Computed values

We ran r²SCAN on Sr-åkermanite (strontium magnesium disilicate) (space group No. 113) and found that its ρ is 3.68 g/cm³, its energy above the convex hull of competing phases is -18 meV atom⁻¹ and its atomisation energy per atom is 6.12 eV per atom.
We ran r2SCAN+rVV10 on H1 Rb1 S3 (space group No. 4) and found that its ρ is 2.51 g/cm³, its energy above the convex hull of competing phases is 36 meV atom⁻¹ and its atomisation energy per atom is 3.01 eV per atom.
When As1 N1 Th1 Zn1 (space group No. 166) is calculated with r²SCAN, the ρ is 8.37 g/cm³, the energy above the convex hull of competing phases is -155 meV atom⁻¹ and the atomisation energy per atom is 5.07 eV per atom.
When Bi1 Ni2 O4 (space group No. 227) is calculated with r²SCAN, the ρ is 7.76 g/cm³, the energy above the convex hull of competing phases is 87 meV atom⁻¹, the atomisation energy per atom is 4.38 eV per atom and the Fermi-level density of states is 0.31 per eV per atom.
We ran r²SCAN on N1 Zr4 (space group No. 164) and found that its ρ is 6.56 g/cm³, its energy above the convex hull of competing phases is 55 meV atom⁻¹, its atomisation energy per atom is 6.28 eV per atom and its Fermi-level density of states is 0.92 per eV per atom.
When Ti5In4Al (space group P4/mmm) is calculated with r²SCAN, the ρ is 6.50 g/cm³, the energy above the convex hull of competing phases is 5 meV atom⁻¹, the atomisation energy per atom is 3.96 eV per atom and the Fermi-level density of states is 0.59 per eV per atom.
We ran r²SCAN on Ag3 Ca5 (space group No. 140) and found that its ρ is 3.69 g/cm³, its energy above the convex hull of competing phases is -6 meV atom⁻¹, its atomisation energy per atom is 2.64 eV per atom and its Fermi-level density of states is 0.64 per eV per atom.
When Mg3 Rh2 Y4 (space group No. 10) is calculated with r2SCAN+rVV10, the ρ is 4.76 g/cm³, the energy above the convex hull of competing phases is 24 meV atom⁻¹, the atomisation energy per atom is 4.27 eV per atom and the Fermi-level density of states is 0.74 per eV per atom.